Simulation summary

Boron-site rhodium in h-BN [P63/mmc] was studied in HSE06, where its luminescence band width at 300 K for capture of a hole by the defect with charge -1 equals 0.60 eV.
Ca on Al's site in wurtzite AlN [P63mc] was studied in DD-RSH-CAM (remark: a lower state may be missing; this method missed its lab check on levels), where its emission linewidth at 300 K for electron capture by the 0 charge state equals 0.65 eV.
Silicon in an interstitial position in rutile MgF2 [P42/mnm] was studied in DD-RSH-CAM (remark: a lower state may be missing; a charge may not be stable; this method missed its lab check on levels), where its luminescence band width at 300 K for capture of a hole by the defect with charge +1 equals 1.11 eV.
Within DD-RSH-CAM, Mg on Li's site in ferroelectric LiTaO3 [R3c] (remark: this method missed its lab check on levels) is found to have a luminescence band width at 300 K for capture of a hole by the defect with charge 0 of 0.69 eV.
Indium-site palladium in bixbyite In2O3 (on the 8a site with 6 O neighbours at a mean 2.18 Å) was studied in DD-RSH-CAM, where its luminescence band width at 300 K for capture of a hole by the defect with charge 0 equals 0.70 eV.
Within DD-RSH-CAM, indium-site zinc in ordered In0.125Al0.875N [Cm] (an ordered alloy) (remark: a charge may not be stable; a lower state may be missing; this method missed its lab check on levels) is found to have an emission linewidth at 300 K for electron capture by the 0 charge state of 0.60 eV.
Within HSE06, a substitutional bismuth atom in cubic diamond (C) (remark: not converged with the cell's size; this method missed its lab check on levels) is found to have a luminescence band width at 300 K for capture of a hole by the defect with charge 0 of 0.47 eV.
Silicon-site sodium in Si2ON2 [Cmc21] was studied in DD-RSH-CAM, where its emission linewidth at 300 K for electron capture by the -2 charge state equals 0.84 eV.
Nickel in an interstitial position in t-HfO2 was studied in HSE06 (remark: a lower state may be missing; this method missed its lab check on levels), where its luminescence band width at 300 K for capture of a hole by the defect with charge +1 equals 0.74 eV.
Na on Mg's site in MgAl2O4 spinel [Fd-3m] was studied in DD-RSH-CAM (remark: a lower state may be missing; this method missed its lab check on levels), where its emission linewidth at 300 K for electron capture by the 0 charge state equals 0.89 eV.
Within DD-RSH-CAM, carbon-site tungsten in 4H-SiC (on the 2b site with 4 Si neighbours at a mean 1.88 Å) is found to have a luminescence band width at 300 K for capture of a hole by the defect with charge 0 of 0.35 eV.
Aluminum-site ruthenium in ordered Sc0.125Al0.875N [Cm] (an ordered alloy, on the 2a site with 4 N neighbours at a mean 1.91 Å) was studied in HSE06, where its emission linewidth at 300 K for electron capture by the +1 charge state equals 0.64 eV.
Within DD-RSH-CAM, Mo on Ge's site in rutile GeO2 [P42/mnm] is found to have a luminescence band width at 300 K for capture of a hole by the defect with charge 0 of 0.71 eV.
Indium-site barium in zinc-blende InP [F-43m] was studied in DD-RSH-CAM (remark: a charge may not be stable; this method missed its lab check on levels), where its emission linewidth at 300 K for electron capture by the 0 charge state equals 0.33 eV.
Calcium-site silicon in fluorite CaF2 was studied in HSE06, where its luminescence band width at 300 K for capture of a hole by the defect with charge -1 equals 0.91 eV.
Chromium in an interstitial position in anatase TiO2 was studied in DD-RSH-CAM (remark: a lower state may be missing; this method missed its lab check on levels), where its emission linewidth at 300 K for electron capture by the +4 charge state equals 0.86 eV.
Within HSE06, tantalum-site gallium in B-Ta2O5 [C2/c] (remark: a charge may not be stable) is found to have an emission linewidth at 300 K for electron capture by the -1 charge state of 0.82 eV.
Within DD-RSH-CAM, Br on Se's site in monoclinic As2Se3 [P21/c] (on the 4e site with 2 As neighbours at a mean 2.43 Å) (remark: this method missed its lab check on levels) is found to have a luminescence band width at 300 K for capture of a hole by the defect with charge 0 of 0.38 eV.
Within DD-RSH-CAM, iron in an interstitial position in monoclinic ZrO2 [P21/c] (remark: a lower state may be missing; this method missed its lab check on levels) is found to have an emission linewidth at 300 K for electron capture by the +3 charge state of 0.86 eV.
Within HSE06, W on Sc's site in cubic Sc2O3 [Ia-3] (on the 8a site with 6 O neighbours at a mean 2.12 Å) is found to have an emission linewidth at 300 K for electron capture by the +3 charge state of 0.73 eV.
Within HSE06, cerium-site tungsten in ceria (CeO2) [Fm-3m] is found to have a luminescence band width at 300 K for capture of a hole by the defect with charge +1 of 0.61 eV.
Interstitial Co in 2H-WS2 [P63/mmc] was studied in HSE06 (remark: a lower state may be missing; this method missed its lab check on levels), where its luminescence band width at 300 K for capture of a hole by the defect with charge 0 equals 0.25 eV.
Ru on Al's site in YAG (Y3Al5O12) [Ia-3d] (on the 16a site with 6 O neighbours at a mean 1.92 Å) was studied in HSE06, where its emission linewidth at 300 K for electron capture by the +1 charge state equals 0.67 eV.
Gallium-site strontium in cubic GaAs was studied in HSE06 (remark: not checked against measurements), where its emission linewidth at 300 K for electron capture by the 0 charge state equals 0.36 eV.
Aluminum-site sodium in ordered In0.75Al0.25As [P-43m] (an ordered alloy) was studied in DD-RSH-CAM (remark: may be too deep; not converged with the cell's size; a charge may not be stable), where its emission linewidth at 300 K for electron capture by the -1 charge state equals 0.26 eV.
Within DD-RSH-CAM, I on As's site in zinc-blende AlAs [F-43m] (remark: a charge may not be stable) is found to have a luminescence band width at 300 K for capture of a hole by the defect with charge +1 of 0.41 eV.
Within HSE06, chlorine in an interstitial position in cuprite Cu2O (remark: a lower state may be missing; may be too deep; this method missed its lab check on levels) is found to have an emission linewidth at 300 K for electron capture by the 0 charge state of 0.26 eV.
Within HSE06, Gd on Ga's site in α-Ga2O3 [R-3c] (remark: a charge may not be stable) is found to have an emission linewidth at 300 K for electron capture by the +1 charge state of 0.77 eV.
Hafnium-site tungsten in ordered Hf0.5Zr0.5O2 [Cmmm] was studied in HSE06, where its luminescence band width at 300 K for capture of a hole by the defect with charge +1 equals 0.72 eV.
Within DD-RSH-CAM, arsenic-site tin in CuAu-ordered Ga0.5Al0.5As [P-4m2] (an ordered alloy) (remark: a lower state may be missing; this method missed its lab check on levels) is found to have an emission linewidth at 300 K for electron capture by the 0 charge state of 0.28 eV.
Aluminum-site cobalt in YAl3N4 [Cm] (an ordered alloy, on the 2a site with 4 N neighbours at a mean 1.96 Å) was studied in HSE06 (remark: this method missed its lab check on levels), where its emission linewidth at 300 K for electron capture by the 0 charge state equals 0.56 eV.
Within HSE06, Ti on Si's site in HfSiO4 [I41/amd] (remark: this method missed its lab check on levels) is found to have a luminescence band width at 300 K for capture of a hole by the defect with charge -1 of 0.80 eV.